First-principles data

When silver aluminum selenide [R-3m, rhombohedral] is calculated with GGA-PBEsol, the formation energy is -0.51 eV/atom.
When Ir4Fe [R-3m] is calculated with r²SCAN, the volume is 13.9 Å³/atom.
We ran HSE on SrHfV2O8 [C2/m] (-0.75% uniaxial strain along [001]) and found that its computed smallest direct gap is 4.720 eV.
We ran WC on NaAg3Cl3Br [P4/mmm] and found that its hole mass (harmonic mean over directions) is 0.566 m_e.
When Ag2CaPbBr6 [R3, rhombohedral] is calculated with GGA-PBEsol, the elastic constant C33 is 41.74 GPa, the elastic constant C44 is 7.77 GPa, the Poisson's ratio (Hill average) is 0.411, the longitudinal speed of sound in a polycrystal is 2.802 km/s, the transverse speed of sound in a polycrystal is 1.091 km/s and the elastic Debye temperature is 119.1 K.
When Be2Zn3S5 [R3m, rhombohedral] is calculated with PET-MAD-S 1.6 (machine-learned potential), the shear modulus (Hill average) is 42.77 GPa, the Young's modulus (Hill average) is 109.3 GPa, the elastic constant C11 is 137.9 GPa, the elastic constant C12 is 57.55 GPa, the elastic constant C13 is 43.40 GPa and the elastic constant C33 is 177.4 GPa.
When Zr2Sn [P63/mmc, hexagonal] is calculated with PET-OMat-S (machine-learned potential), the formation energy is -0.47 eV/atom.
We ran PET-OMAD-S+D3(BJ) (machine-learned potential) on In5Al2P4As3 [R3m] (+0.8% biaxial strain in the (0001) plane) (remark: without LO-TO splitting) and found that its highest zone-center phonon is 439 cm-1.
We ran optB88-vdW on CdMg3O4 [P-4m2, tetragonal] (remark: without LO-TO splitting) and found that its highest zone-center phonon is 605 cm-1.
We ran r²SCAN on Ta2SiGe3 [Cm] and found that its density is 10.72 g/cm³, its mean distance to the nearest neighbour is 2.726 Å, its lattice constant a is 9.025 Å, its lattice constant b is 3.350 Å, its lattice constant c is 6.709 Å and its β of the conventional cell is 111.8 °.
When In2Al2PAs3 [P-4m2, tetragonal] is calculated with PET-OMat-S (machine-learned potential), the volume is 25.7 Å³/atom.
When TiMnCoSn [F-43m] is calculated with PET-OMat-S (machine-learned potential), the shear modulus (Hill average) is 97.56 GPa, the Young's modulus (Hill average) is 243.4 GPa, the elastic constant C11 is 284.4 GPa, the elastic constant C12 is 98.82 GPa, the elastic constant C44 is 100.9 GPa and the Poisson's ratio (Hill average) is 0.247.